Calculated properties

Within DFT (LDA), Li2PbGeS3Se (Cm) (remark: doubtful: it includes the strain energy of another functional's geometry) is found to have a formation enthalpy of -0.9 eV per atom.